Simulation summary

* TaNO [C2/m], -0.8% biaxial strain in the (001) plane: DFT (PBEsol) energy relative to the unstrained cell 2.816 meV/atom, mean in-plane stress, positive in tension -3.950 GPa
* tin disulfide, two-dimensional (2D) nanosheet, in-plane strain: +3%, biaxial: r2SCAN meta-GGA energy relative to the unstrained cell 20.25 meV/atom, mean in-plane stress, positive in tension 2.615 N/m
* rocksalt magnesium oxide, biaxial ε_∥ = -2.4%, (111) plane: DFT (PBE) energy relative to the unstrained cell 14.38 meV/atom, mean in-plane stress, positive in tension -10.12 GPa
* K2TaNbO6 [R3m, #160], biaxial ε_∥ = -2.25%, (0001) plane: DFT (PBE) energy relative to the unstrained cell 13.12 meV/atom, mean in-plane stress, positive in tension -7.364 GPa